Within DFT-r2SCAN, Zn2MoO4(SeO3) (space group P21) (remark: signs depend on the cell's orientation) is found to have a piezoelectric polarisation per unit strain, e14 of 0.11 C m⁻², a piezoelectric polarisation per unit strain, e16 of 0.01 C m⁻², a piezoelectric polarisation per unit strain, e21 of 0.01 C m⁻², a piezoelectric polarisation per unit strain, e22 of -0.39 C m⁻², a piezoelectric polarisation per unit strain, e23 of -0.08 C m⁻² and a piezoelectric polarisation per unit strain, e25 of 0.05 C m⁻². MgHgSi2P4 (space group I-4) was studied in DFT-r2SCAN, where its convex hull distance ΔE_hull equals 0.0 meV/atom, its cohesive energy Ec equals 3.46 eV/atom, its mass density equals 4.01 g/cm3 and its DFT+SOC formation energy equals -0.339 eV/atom. IrAsS (space group Pca21) was studied in DFT-r2SCAN, where its mean force-constant self-term for Ir equals 336 N/m, its mean force-constant self-term for As equals 275 N/m and its mean force-constant self-term for S equals 232 N/m. alpha-NaVO3 (space group C2/c) was studied in DFT-r2SCAN, where its hole–LO-phonon Fröhlich coupling αh equals 6.40 and its average energy of the polar longitudinal-optic modes equals 63 meV. Within DFT-r2SCAN, LaPdSn (space group P-62m) is found to have an intrinsic resistivity at 300 K of 47.0 μΩ cm. Within r²SCAN + spin-orbit coupling, Sc2GeSe4 (space group Fd-3m) (remark: The undoped crystal's own electrons and holes change the coefficient by 10 μV/K or more up to 10¹⁸ per cm³ at 600 K and up to 10¹⁹ at 900 K, and the second set's often at heavier doping and lower temperature too. Those values hang on the gap, and on giving electrons and holes the same relaxation time. r2SCAN usually makes a gap too narrow. HSE06 gives these bands a gap of 1.19 eV) is found to have a relaxation-time-normalized electrical conductivity of the undoped crystal at 600 K of 0.0089 ×10¹⁸ per Ω m s and a relaxation-time-normalized electrical conductivity of the undoped crystal at 900 K of 0.22 ×10¹⁸ per Ω m s. ZnSnAsP (space group R3m) (at 600 K) was studied in DFT-r2SCAN, where its median group velocity of heat-carrying phonons along the direction of lowest thermal conductivity equals 1.3 km s⁻¹ and its κ-weighted median phonon lifetime for transport along the least conductive direction equals 39 ps. Within HSE06 + spin-orbit coupling, electrons in InAlSeS2 (space group Cmc21) is found to have a S (900 K, doping 1e+18 cm⁻³) of -518 μV/K, a S (900 K, doping 1e+19 cm⁻³) of -326 μV/K, a S (900 K, doping 1e+20 cm⁻³) of -174 μV/K and a S (900 K, doping 1e+21 cm⁻³) of -103 μV/K. LaDy3S6 (space group P21/m) was studied in DFT-r2SCAN, where its phonon cut-off frequency ν_max equals 347 cm-1, its highest zone-center longitudinal optical phonon frequency equals 347 cm-1, its mean vibrational frequency equals 181 cm-1, its equivalent Debye temperature for the first phonon frequency moment equals 348 K, its width of the largest phonon bandgap equals 0 cm-1 and its ZPE equals 33.7 meV/atom. Sr2ZnAs2 (space group Cmc21) was studied in r²SCAN+rVV10, where its spontaneous polarization Ps equals 11.0 μC/cm2, its switching energy barrier ΔE (upper limit) equals 63.3 meV/atom, its potential-well depth of the polar phase (upper limit) equals 63.3 meV/atom, its intrinsic coercive field Ec (upper bound) equals 46.0 MV/cm and its excess energy of the non-polar reference phase over the polar crystal equals 63.3 meV/atom. La2SiO5 (space group C2/c) was studied in DFT-r2SCAN, where its phonon contribution to the Helmholtz free energy (T = 50 K) equals 69 meV/atom, its phonon contribution to the Helmholtz free energy (T = 100 K) equals 67 meV/atom, its phonon contribution to the Helmholtz free energy (T = 200 K) equals 56 meV/atom, its phonon contribution to the Helmholtz free energy (T = 298 K) equals 37 meV/atom, its phonon contribution to the Helmholtz free energy (T = 600 K) equals -55 meV/atom and its phonon contribution to the Helmholtz free energy (T = 1000 K) equals -232 meV/atom. Zn2OSe (space group I-42d) was studied in DFT-r2SCAN, where its cell volume per atom equals 16.4 Å^3/atom. βII-Li3VO4 was studied in DFT-r2SCAN, where its dominant Raman mode frequency equals 842 cm-1, its strongest Raman peak area as % of total spectral area equals 43, its absolute Raman scattering efficiency of the strongest line equals 150 ×10⁻⁹ per cm per sr, its total Raman efficiency S_tot equals 340 ×10⁻⁹ per cm per sr and its average high-frequency dielectric constant ε∞ equals 3.06. Within DFT-r2SCAN, CuMg(SO4)2 (space group P21/c) (remark: without LO-TO splitting) is found to have a highest-frequency Γ mode without LO–TO splitting of 1228 cm-1. KDy2Cl7 (space group P21/c) was studied in r²SCAN and r²SCAN+rVV10, where its high-frequency dielectric constant equals 3.00, its ionic contribution to the dielectric constant equals 4.00, its index of refraction equals 1.73, its birefringence Δn equals 0.090, its R (below Eg) equals 0.072 and its αe equals 25.4 Å³ per formula unit. Y3CuGeS7 (space group P63) was studied in DFT-r2SCAN, where its largest component of the Pockels tensor equals 1.06 pm/V, its (n³r)_max equals 19.3 pm/V and its maximum electro-optic figure of merit n³r/ε (ε along the field) equals 1.18 pm/V. Li6MgCl8 Suzuki phase was studied in DFT-r2SCAN (remark: without LO-TO splitting), where its highest-frequency Γ mode without LO–TO splitting equals 399 cm-1. Ho2HgO4 (space group C2/m) (calculated at 600 K) was studied in DFT-r2SCAN, where its lattice thermal conductivity κL equals 2.6 W m⁻¹ K⁻¹, its lattice thermal conductivity κl in the absence of isotopic disorder equals 2.6 W m⁻¹ K⁻¹, its κph with boundary scattering for 100 nm grains equals 2.0 W m⁻¹ K⁻¹, its lattice thermal diffusivity αL equals 0.96 mm²/s, its CV per unit volume equals 2.70 MJ/(m³ K) and its Cv-weighted anharmonic phonon linewidth as % of frequency equals 5.1. Within DFT-r2SCAN, Ti8AlC4 (space group I4/m) is found to have an intrinsic resistivity at 300 K of 52.0 μΩ cm. Within r²SCAN + spin-orbit coupling, holes in Bi2WO6 (space group Pca21) is found to have a S (300 K, doping 1e+18 cm⁻³) of 688 μV/K, a S (300 K, doping 1e+19 cm⁻³) of 490 μV/K, a S (300 K, doping 1e+20 cm⁻³) of 293 μV/K and a S (300 K, doping 1e+21 cm⁻³) of 119 μV/K. Within r²SCAN+rVV10, PbZrO3 (space group R-3) (at 600 K) is found to have a size of cubic forces relative to harmonic forces in per cent for classical thermal motion of 23, a percent of heat-carrying phonon scattering due to four-phonon processes of 10 and a wave-like tunneling share of κL in percent of 16. Within r²SCAN + spin-orbit coupling, electrons in ordered MgTe0.5Se0.5 (space group Cm) is found to have a maximum PF/τ at 300 K with a Seebeck coefficient of at least 100 μV/K in magnitude of 1.9 ×10¹⁰ W/(m K² s), a maximum PF/τ at 600 K with a Seebeck coefficient of at least 100 μV/K in magnitude of 11 ×10¹⁰ W/(m K² s) and a maximum PF/τ at 900 K with a Seebeck coefficient of at least 100 μV/K in magnitude of 32 ×10¹⁰ W/(m K² s). Sc3PtZn2 (space group P-3m1) was studied in DFT-r2SCAN, where its resistivity at 300 K with current parallel to a equals 37 μΩ cm and its ρc(300 K) equals 52 μΩ cm. MgCrVS4 (space group Imma) was studied in DFT-r2SCAN (remark: without LO-TO splitting), where its highest-frequency Γ mode without LO–TO splitting equals 386 cm-1.